DFT results

When MgSn2Pb2Se5 (Cm) is calculated with optB88-vdW (remark: doubtful: it includes the strain energy of another functional's geometry), the E_mix (ref. MgPb4Se5 and MgSn4Se5, both C2/m) is 1.898 meV per atom.